Calculated properties

According to r²SCAN+rVV10, KCd₄SbP₂ [R3̄m, #166] has a density of states at the Fermi level with spin-orbit coupling of 0.002 per eV per atom.
According to r²SCAN+rVV10, Ac₃As₂Se [Immm, #71] has an ε″ (interband, 0.5 eV) of 0.68, an ε″ (interband, 0.75 eV) of 0.23, an ε″ (interband, 1 eV) of 0.10, an ε″ (interband, 1.25 eV) of 0.08, an ε″ (interband, 1.5 eV) of 0.07 and an ε″ (interband, 2 eV) of 2.1.
According to r2SCAN, MnNiRh₄Ga₂ [P4/mmm, #123] (remark: metallic, and in good metals electrons carry most of the heat) has a Pugh's ductility index (B/G) of 2.09, a v_l of 5.78 km s⁻¹, a transverse acoustic velocity of 3.12 km s⁻¹, a mean sound velocity v_m of 3.49 km s⁻¹, a Debye temperature θ_D of 438 K and a minimum lattice thermal conductivity of 1.2 W/mK.
At the r2SCAN level, Ni₂RhPtGe₂ [P4mm, #99] shows a real part of the dielectric function at 633 nm of 3.8 and an imaginary dielectric function ε_2(633 nm) of 22.
At the r²SCAN+U level, Na₃Cr₃GeO₈ [R3̄m, #166] shows an O 2p orbital occupancy per atom of 5.1 and a centre of gravity of the occupied O 2p states with respect to the top of the valence band of -3.28 eV.
According to r²SCAN+rVV10 shifted to the HSE06 gap, Hg₂SiTe₄ [I4̄2m, #121] has a theoretical absorption onset energy minus bandgap of 0.04 eV, a lowest photon energy with direct absorption coefficient α_dir ≥ 10 μm⁻¹ of 2.20 eV, a direct absorption coefficient at 589 nm of 8.4 per μm and an ideal PCE at 0.5 μm absorber thickness (direct transitions only) of 30.6 %.
At the r2SCAN level, Ba₂Au₄InGe₃ [P4̄m2, #115] shows a theoretical E_g (with SOC) of 0.00 eV.
At the r²SCAN+rVV10 level, BaAuScTe₃ [C2/m, #12] shows a mean Ba Bader volume of 27.2 Å^3, a mean Au Bader volume of 27.9 Å^3, a mean Sc Bader volume of 12.2 Å^3 and a mean Te Bader volume of 39.1 Å^3.
According to r2SCAN, Pd₃PtGa [Pnma, #62] has a Ga 4p orbital occupancy per atom of 2.0 and a Ga 4p-band center vs. E_F (occupied states) of -4.05 eV.
According to r²SCAN+rVV10, KHg₅Cl₁₁ [C2/m, #12] has an energy spacing of the two uppermost valence bands of 0.01 eV.
According to r2SCAN, CaPtGeO6 [P-31c] has a T_N of 377 K, a T_MFA of 699 K, an asymptotic Curie temperature of 687 K and a magnon bandwidth W of 270 meV.
According to r2SCAN, NaCd2PuO6 [R3] has a Pu-site μ_spin magnitude (incl. SOC) of 1.10 μ_B and a spin contribution to the total magnetic moment with SOC of 0.97 μB per formula unit.
According to r2SCAN, Ni₈Pd₆Cu [P1̄, #2] has an EFG V_zz (Cu) of -1.05 ×10²¹ V/m², an asymmetry parameter η of the Cu EFG tensor of 0.48, a Cu quadrupolar coupling magnitude of 5.61 MHz and a frequency of the uppermost Cu NQR line of 2.91 MHz.
According to r²SCAN+rVV10, K4Ba2GeSb4 [Cc] has a mean K Bader volume of 24.7 Å^3, a mean Ba Bader volume of 31.4 Å^3, a mean Ge Bader volume of 23.2 Å^3 and a mean Sb Bader volume of 57.8 Å^3.
At the r2SCAN level, La₃Mn₄Si₄ [I4̄3m, #217] shows a magnetic moment of 0.00 Bohr magnetons per atom.
According to r2SCAN, LuRu₂Si₂ [I4/mmm, #139] has an ε″ (interband, 0.5 eV) of 38, an ε″ (interband, 0.75 eV) of 31, an ε″ (interband, 1 eV) of 25, an ε″ (interband, 1.25 eV) of 17, an ε″ (interband, 1.5 eV) of 9.9 and an ε″ (interband, 2 eV) of 15.